DFT results

## the reaction CH3CH* + O* → CH3C* + OH* on W(110)
optB88-vdW//rev-vdW-DF2 results
remark: not checked against measurements
energy of reaction with all species adsorbed separately: 0.31 eV

## surface dissociation step CH2NCCH* + * → CHCNCH* + H* on Al/Co-terminated CoAl(110)
rev-vdW-DF2 results
remark: not checked against measurements
energy of reaction with all species adsorbed separately: -0.53 eV

## CHC* → CH* + C* on I/Rh(111) (I precoverage = 4.0 nm⁻²), 1.01 nm² cell
r2SCAN+rVV10//rev-vdW-DF2 results
remark: not checked against measurements; the slab's lower magnetic state isn't used
energy of reaction with all species adsorbed separately: -0.51 eV

## surface reaction cyclo[CH(O)CHCHCHCHCH](ads) → cyclo[CCHCHCH(O)CHCH](ads) + H(ads) on Mo(110)
r2SCAN+rVV10//rev-vdW-DF2 results
remark: not checked against measurements
energy of reaction with all species adsorbed separately: 0.04 eV

## reaction Co(iPr-amd)2* → Co(iPr-amd)* + iPr-amd* on Si-terminated CoSi2(111), iPr-amd: N,N'-diisopropylacetamidinate
rev-vdW-DF2 results
remark: this method puts whole depositions too far uphill
energy of reaction with all species adsorbed separately: -2.70 eV

## reaction Ir(MeCp)(chd)* + O* → Ir(chd)* + cyclo[C(CH3)(O)CHCHCHCH]* on Ir(111), chd: 1,3-cyclohexadiene
rev-vdW-DF2 results
remark: this method puts whole depositions too far uphill
energy of reaction with all species adsorbed separately: -2.54 eV

## CH2N* → HCN* + H* on Ru(10-11)
r2SCAN+rVV10//rev-vdW-DF2 results
remark: not checked against measurements
energy of reaction with all species adsorbed separately: -0.34 eV

## reaction Mo(Cp)* + H* → Mo* + CpH* on Si-terminated tetragonal MoSi2(112)
rev-vdW-DF2 results
remark: this method puts whole depositions too far uphill
energy of reaction with all species adsorbed separately: 2.03 eV

## clean As-terminated Si(001)-(2×1), reaction P (adatom) + As (top layer) → P (top layer) + As (adatom) (an adatom's exchange into the top layer), 2.36 nm² cell
rev-vdW-DF2//r2SCAN+rVV10 results
remark: not checked against measurements
reaction energy ΔE: 0.65 eV
ΔE to the best-site product found: -0.25 eV

## hydroxylated monoclinic ZrO2(-111), with 4.5 bridging OH per nm², reaction [C6H6N]* + Ru(tmm)(CO)3 → [C6H6N]Ru(tmm)(CO)2* + CO (Ru(tmm)(CO)3 = tricarbonyl(trimethylenemethane)ruthenium) at a full inhibitor layer of aniline (bound by aniline + OH* → C6H6N* + H2O; 2.3 per nm²), less one molecule per cell,, 1.33 nm² cell
ωB97M-V//r2SCAN+rVV10 results
remark: not checked against measurements
final-state energy with products adsorbed, relative to reactants at infinite separation: 0.25 eV

## glassy GeO2, reaction Ge-O + H2 → Ge-H + H-O of one molecule with one Ge-O bond, at one 1.77 Å bond picked for a low transition state and for a low product, with the attacked Ge bonded to 4 O, and the leaving O to 2 Ge at an angle of 114° to the bond
r2SCAN+rVV10 results
remark: this method missed its lab check on reaction energies; a learned potential made the glass; reducing the cations instead may be far more favourable
ΔE_rxn (vs. free molecule + empty glass, negative = favourable): -0.76 eV

## amorphous SiO2 with 4.1 OH per 100 Å² of surface, reaction [C6H4N3]* + HfCl4 → Cl* + [C6H4N3]HfCl3 at a full inhibitor layer of benzotriazole (bound by benzotriazole + OH* → C6H4N3* + H2O; 2.1 per nm²), 1.45 nm² cell
ωB97M-V//r2SCAN+rVV10 results
remark: not checked against measurements; one patch of a glass that a learned potential made; the slab has a lower form
final-state energy with products adsorbed, relative to reactants at infinite separation: -0.41 eV
net reaction energy with reactants and products at infinite separation: 0.56 eV

## surface dissociation step RhCl3* + * → RhCl2* + Cl* on Al/Rh-terminated RhAl(110)
r2SCAN+rVV10//rev-vdW-DF2 results
remark: this method puts whole depositions too far uphill
energy of reaction with all species adsorbed separately: -0.91 eV

## reaction tmeda* → CH3N(CH3)CH2CHN(CH3)CH3* + H* on Ni(111), tmeda: tetramethylethylenediamine
RPBE//rev-vdW-DF2 results
remark: not checked against measurements
energy of reaction with all species adsorbed separately: 0.01 eV

## otherwise clean In0.25Ga0.75N(10-10) surface, reaction H* + H* → H2(g) (recombinative desorption) at two bonded surface atoms (Ga-H and N-H), 1.39 nm² cell
ωB97M-V//r2SCAN+rVV10 results
remark: not checked against measurements; one random arrangement of the alloy
reaction energy to the separated products: 1.96 eV
energy change of reaction up to the adsorbed products: 1.80 eV
desorption energy of the gas-phase product: 0.16 eV

## reaction CuI* + H* → Cu* + HI* on Al-terminated θ-CuAl2(001)
rev-vdW-DF2 results
remark: this method puts whole depositions too far uphill; the surface itself rearranges
energy of reaction with all species adsorbed separately: 1.69 eV

## RuAl(110) with 6.0 Cl per nm² on its terrace, etch step *AlCl + *Cl → AlCl2(g) (the Al is an adatom, and takes Cl from the terrace), 1.00 nm² cell
r2SCAN+rVV10 results
remark: not checked against measurements; r2SCAN+rVV10's magnetism here may be an artefact
ΔE to the adsorbed final state, prior to desorption: 0.19 eV

## amorphous Si3N4 with 4.3 NH2 and 4.3 NH per nm², reaction Ru(chd)(CO)3 → Ru(chd)(CO)2* + CO (Ru(chd)(CO)3 = tricarbonyl(1,3-cyclohexadiene)ruthenium), 1.16 nm² cell
optB88-vdW//r2SCAN+rVV10 results
remark: not checked against measurements; its edge-sharing tetrahedra may be unusually reactive; one patch of a glass that a learned potential made; the slab has a lower form
final-state energy with products adsorbed, relative to reactants at infinite separation: 0.07 eV
net reaction energy with reactants and products at infinite separation: 0.30 eV
E_des of the gaseous product: 0.23 eV

## the reaction CH2C(CH)NH2* → CH2C(C)NH2* + H* on Mo/N-terminated β-Mo2N(001)
optB88-vdW//rev-vdW-DF2 results
remark: not checked against measurements; the program warned about an electronic state
energy of reaction with all species adsorbed separately: 0.01 eV

## the reaction CH2CHN* → CHCHN* + H* on Al/Ni-terminated NiAl(110)
r2SCAN+rVV10//rev-vdW-DF2 results
remark: not checked against measurements
energy of reaction with all species adsorbed separately: 0.07 eV

## organosilicate glass (SiCOH) with two methyl groups to three Si (modelled as Si27C18O45H54), reaction Si-O + HBr → Si-Br + H-O of one molecule with one Si-O bond, at one 1.63 Å bond picked for a low transition state, with the attacked Si bonded to 3 O and 1 C, and the leaving O to 2 Si at an angle of 140° to the bond
r2SCAN+rVV10 results
remark: this method missed its lab check on reaction energies; the glass is a bond-switching model
ΔE_rxn (vs. free molecule + empty glass, negative = favourable): -0.17 eV

## bare C54-TiSi2(001), reaction [C4H9S]* + Hf(NMe2)4 → NMe2* + [C4H9S]Hf(NMe2)3 (Hf(NMe2)4 = tetrakis(dimethylamido)hafnium) at a full inhibitor layer of butanethiol (bound by BuSH → C4H9S* + H*; 5.1 per nm²), less one molecule per cell,, 1.57 nm² cell
r2SCAN+rVV10 results
remark: not checked against measurements; the slab has a lower form
net reaction energy with reactants and products at infinite separation: 1.06 eV

## amorphous Al2O3 with 7.2 OH per 100 Å² of surface, reaction Hf(MeCp)2Me2 → Hf(MeCp)2Me* + Me* (Hf(MeCp)2Me2 = dimethylbis(methylcyclopentadienyl)hafnium), 2.22 nm² cell
optB88-vdW//r2SCAN+rVV10 results
remark: not checked against measurements; one patch of a glass that a learned potential made; the slab has a lower form
reaction energy before product desorption, relative to the separated reactants, with the surface annealed: -0.52 eV

## dissociation of adsorbed C2H6 into 2 adsorbed CH3 on the Al-terminated Al3Ti(110) surface
r2SCAN+rVV10//rev-vdW-DF2 results
remark: not checked against measurements
energy of reaction with all species adsorbed separately: 0.57 eV

## the reaction CH3C(O)CHCCH* → CH2C(O)CHCCH* + H* on Al/Ir-terminated IrAl(110)
r2SCAN+rVV10//rev-vdW-DF2 results
remark: not checked against measurements
energy of reaction with all species adsorbed separately: -0.18 eV

## clean Si(001)-2×1 at an in-plane strain of +1.5%, reaction As (second layer) + Si (top layer) → As (top layer) + Si (second layer) (direct exchange between the top two layers; the two bonded atoms swap places directly, with no adatom or vacancy to help), 2.44 nm² cell
HSE06-D3(BJ)//r2SCAN+rVV10 results
remark: not checked against measurements; a bare dimer is flat rather than buckled in some state; its electronic state is in doubt; on this stretched face a flat dimer may be lower
reaction energy ΔE: -0.82 eV

## reaction Ti(N(CH3)2)2(NH)* → Ti(N(CH3)2)2N* + H* on N/Ti-terminated TiN(100)
RPBE//rev-vdW-DF2 results
remark: this method puts whole depositions too far uphill
energy of reaction with all species adsorbed separately: 0.57 eV

## the reaction CHOH* → HCO* + H* on Ni/Si-terminated NiSi(111)
rev-vdW-DF2 results
remark: not checked against measurements
energy of reaction with all species adsorbed separately: -1.19 eV

## (2×1)-reconstructed Si(001) with one substitutional Ga opposite the first atom in the same dimer and H coverage outside the active site, reaction Cl* + H* → HCl(g) (recombinative desorption) at neighbouring atoms of two dimers in one row (Si-Cl and Si-H), no H on Ga, 2.36 nm² cell
HSE06-D3(BJ)//r2SCAN+rVV10 results
remark: not checked against measurements
reaction energy to the separated products: 3.09 eV
energy change of reaction up to the adsorbed products: 2.79 eV
desorption energy of the gas-phase product: 0.30 eV

## the reaction SiHCH3* → CH3* + SiH* on Ni-terminated δ-Ni2Si(100) (axes b < a < c)
rev-vdW-DF2 results
remark: not checked against measurements
energy of reaction with all species adsorbed separately: 0.46 eV

## Al(111) at a terrace loading of 3.6 Cl/nm², etch step *AlCl + *Cl → AlCl2(g) (the Al is an adatom, and takes Cl from the terrace), 1.10 nm² cell
RPBE//r2SCAN+rVV10 results
remark: not checked against measurements; another form of the site takes a further ligand with no barrier; other bonds change too; the open-shell product is less sure
reaction energy to the separated products: 0.87 eV

## elementary step NO* → N* + O* on the Si-terminated (011) facet of IrSi (indexed in the cell with b < a < c)
optB88-vdW//rev-vdW-DF2 results
remark: not checked against measurements
energy of reaction with all species adsorbed separately: -0.94 eV